{"compound": "AlGaO3", "space_group": "C2/c, No. 15", "system": "(001) plane strained biaxially by -0.8%", "method": "PET-OMAD-S (machine-learned potential)", "volume [Å³ per atom]": 9.8}
{"compound": "Si2Te3", "space_group": "P-31m", "method": "rev-vdW-DF2", "density of states within about 0.2 eV of the Fermi level [states/eV per atom]": 0.356, "shear modulus (Hill average) [GPa]": 14.07, "Young's modulus (Hill average) [GPa]": 36.85, "elastic constant C11 [GPa]": 79.76, "elastic constant C12 [GPa]": 31.92, "elastic constant C13 [GPa]": 15.42}
{"compound": "PrCoC2", "space_group": "Cc", "method": "LDA+U", "magnetic moment [μB per atom]": 0.51}
{"compound": "arsenic monosulfide", "space_group": "Fm-3m, No. 225", "method": "HSE06+D3(BJ)", "remark": "doubtful: it includes the strain energy of another functional's geometry", "energy relative to the C2/c structure [meV/atom]": 430.2}
{"compound": "sodium lanthanum titanate", "space_group": "P4/mmm, No. 123", "system": "fixed NaLaSn2O6 cell", "method": "SCAN", "remark": "doubtful", "hole mass (harmonic mean over directions) [m_e]": 1.550}
{"compound": "Cd4ZnS4Te", "space_group": "Imm2, No. 44", "method": "DFT (PBEsol)", "shear modulus (Hill average) [GPa]": 17.57, "Young's modulus (Hill average) [GPa]": 47.96, "Poisson's ratio (Hill average)": 0.365, "longitudinal speed of sound in a polycrystal [km/s]": 4.040, "transverse speed of sound in a polycrystal [km/s]": 1.862}
{"compound": "BaCuGa3", "space_group": "I4mm", "system": "+2.4% biaxial strain in the (001) plane", "method": "HSE06 hybrid DFT", "computed band gap [eV]": 0.00}
{"compound": "Cd5MgS5Te", "space_group": "P3m1", "method": "DFT (PBEsol)", "bulk modulus [GPa]": 56}